Mo(110) (clean surface), reaction [O]* + Ru(tmm)(CO)3 → [O]Ru(tmm)(CO)2* + CO (Ru(tmm)(CO)3 = tricarbonyl(trimethylenemethane)ruthenium) at a full inhibitor layer of acetic acid (bound by AcOH → C2H3O* + O* + ½ H2; 3.9 per nm²), less one molecule per cell,, 1.54 nm² cell, gas at 10 Pa | transition-state theory on r²SCAN+rVV10 (remark: not checked against measurements; with estimated vibrations) | Ea for desorption of the gaseous product (Arrhenius, 250 °C): 1.98 eV | log₁₀ of the Arrhenius prefactor for desorption of the gaseous reaction product, in s⁻¹, at 250 °C: 16.4 | log10(k_des/s⁻¹) of the gaseous product at 250 °C: -2.7
AlN(0001) with 3/4 ML NH2 and 1/4 ML NH3 on the top-layer Al atoms, reaction Ru(tmm)(CO)3 → Ru(tmm)(CO)2* + CO (Ru(tmm)(CO)3 = tricarbonyl(trimethylenemethane)ruthenium), 1.00 nm² cell, gas at 10 Pa | transition-state theory on r²SCAN+rVV10 (remark: not checked against measurements; the polar slab has an unscreened field) | Ea for desorption of the gaseous product (Arrhenius, 250 °C): 0.08 eV | log₁₀ of the Arrhenius prefactor for desorption of the gaseous reaction product, in s⁻¹, at 250 °C: 13.6 | log10(k_des/s⁻¹) of the gaseous product at 250 °C: 12.8
amorphous Al2O3 surface bearing 7.2 OH groups per nm², reaction OH* + triazole → C2H2N3* + H2O (triazole = 1,2,4-triazole), 1.11 nm² cell, gas at 10 Pa | transition-state theory on optB88-vdW//r²SCAN+rVV10 (remark: not checked against measurements; one patch of a glass that a learned potential made; other bonds change too; the slab has a lower form) | Ea for desorption of the gaseous product (Arrhenius, 250 °C): 0.61 eV | log10(k_des/s⁻¹) of the gaseous product at 250 °C: 10.9
amorphous Si2N2O slab bearing NH2 (1.7 nm⁻²), OH (3.4 nm⁻²) and NH (3.4 nm⁻²), reaction N-H* + BCl3 → N-BCl2* + HCl, 1.18 nm² cell, gas at 10 Pa | transition-state theory on rev-vdW-DF2//r²SCAN+rVV10 (remark: not checked against measurements; its edge-sharing tetrahedra may be unusually reactive; one patch of a glass that a learned potential made; the adsorbed by-product has given its proton to another atom; the slab has a lower form; with estimated vibrations) | Ea for desorption of the gaseous product (Arrhenius, 250 °C): 0.47 eV | log10(k_des/s⁻¹) of the gaseous product at 250 °C: 11.5
amorphous HfO2 surface bearing 6.7 OH groups per nm², reaction O-H* + Hf(MeCp)2Me(OMe) → O-Hf(MeCp)2Me* + MeOH (Hf(MeCp)2Me(OMe) = methoxo(methyl)bis(methylcyclopentadienyl)hafnium), 1.19 nm² cell, gas at 10 Pa | transition-state theory on HSE06-D3(BJ)//r²SCAN+rVV10 (remark: not checked against measurements; one patch of a glass that a learned potential made) | Ea for desorption of the gaseous product (Arrhenius, 250 °C): 0.54 eV | log10(k_des/s⁻¹) of the gaseous product at 250 °C: 10.5
amorphous Si3N4 with 4.3 NH2 and 4.3 NH per nm², reaction NH2* + triazole → C2H2N3* + NH3 (triazole = 1,2,4-triazole), 1.16 nm² cell, gas at 10 Pa | transition-state theory on HSE06-D3(BJ)//r²SCAN+rVV10 (remark: not checked against measurements; its edge-sharing tetrahedra may be unusually reactive; one patch of a glass that a learned potential made; the slab has a lower form) | Ea for desorption of the gaseous product (Arrhenius, 250 °C): 0.34 eV | log10(k_des/s⁻¹) of the gaseous product at 250 °C: 11.5
bare Ru(0001), reaction [C2H2N3]H* + HfCp(NMe2)3 → [C2H2N3]Hf(C5H5)(NMe2)2* + HNMe2 (HfCp(NMe2)3 = (cyclopentadienyl)tris(dimethylamido)hafnium) at a full inhibitor layer of 1,2,4-triazole (bound by triazole → C2H3N3*; 3.8 per nm²), less one molecule per cell,, 1.57 nm² cell, gas at 10 Pa | transition-state theory on optB88-vdW//r²SCAN+rVV10 (remark: not checked against measurements; the separated products may be too high; with estimated vibrations) | Ea for desorption of the gaseous product (Arrhenius, 250 °C): 0.99 eV | log10(k_des/s⁻¹) of the gaseous product at 250 °C: 9.4
amorphous SiO2 surface bearing 4.1 OH groups per nm², reaction OH* + phenol → OPh* + H2O, 1.45 nm² cell, gas at 10 Pa | transition-state theory on rev-vdW-DF2//r²SCAN+rVV10 (remark: not checked against measurements; one patch of a glass that a learned potential made; the slab has a lower form) | Ea for desorption of the gaseous product (Arrhenius, 250 °C): 0.42 eV | log10(k_des/s⁻¹) of the gaseous product at 250 °C: 11.6
amorphous Ta2O5 surface bearing 4.7 OH groups per nm², reaction O-H* + Ru(EtCp)2 → O-Ru(EtCp)* + EtCpH (Ru(EtCp)2 = bis(ethylcyclopentadienyl)ruthenium) at a full inhibitor layer of aniline (bound by aniline + OH* → C6H6N* + H2O; 3.9 per nm²), less one molecule per cell,, 1.27 nm² cell, gas at 10 Pa | transition-state theory on HSE06-D3(BJ)//r²SCAN+rVV10 (remark: not checked against measurements; one patch of a glass that a learned potential made; the slab has a lower form; with estimated vibrations) | Ea for desorption of the gaseous product (Arrhenius, 250 °C): 1.55 eV | log10(k_des/s⁻¹) of the gaseous product at 250 °C: 4.7
wurtzite CoO(0001) with 5.7 bridging OH per nm² (a model of cobalt's native oxide), carrying the product of MoCl5 → MoCl4* + Cl*, reaction MoCl4* + H2 → MoHCl3* + HCl, 1.40 nm² cell, gas at 10 Pa | transition-state theory on r²SCAN+rVV10 (remark: not checked against measurements; other bonds change too; the precursor's own reaction is doubtful) | Ea for desorption of the gaseous product (Arrhenius, 250 °C): 0.84 eV | log₁₀ of the Arrhenius prefactor for desorption of the gaseous reaction product, in s⁻¹, at 250 °C: 15.6 | log10(k_des/s⁻¹) of the gaseous product at 250 °C: 7.5
amorphous TiO2 surface bearing 4.1 OH groups per nm², reaction Ru(tmm)(CO)3 → Ru(tmm)(CO)2* + CO (Ru(tmm)(CO)3 = tricarbonyl(trimethylenemethane)ruthenium) at a full inhibitor layer of pyridine (bound by pyridine + H* → C5H6N*; 1.4 per nm²), 1.46 nm² cell, gas at 10 Pa | transition-state theory on r²SCAN+rVV10 (remark: not checked against measurements; one patch of a glass that a learned potential made; the reference layer relaxed to a lower form; the separated products may be too high; with estimated vibrations) | Ea for desorption of the gaseous product (Arrhenius, 250 °C): 0.18 eV | log₁₀ of the Arrhenius prefactor for desorption of the gaseous reaction product, in s⁻¹, at 250 °C: 14.3 | log10(k_des/s⁻¹) of the gaseous product at 250 °C: 12.6
TiN(111) with a full monolayer of O at the next-layer N lattice sites and 1/3 ML H bonded to O, reaction OH* + aniline → NHPh* + H2O, 0.93 nm² cell, gas at 10 Pa | transition-state theory on rev-vdW-DF2//r²SCAN+rVV10 (remark: not checked against measurements) | Ea for desorption of the gaseous product (Arrhenius, 250 °C): 0.54 eV | log10(k_des/s⁻¹) of the gaseous product at 250 °C: 10.6